Calculated properties

rock-salt CsI; RPA@r²SCAN; energy of formation -1.93 eV/atom; vs lab value: CsI (B2, Pm-3m): formation enthalpy = -346.6 kJ/mol (298.15 K)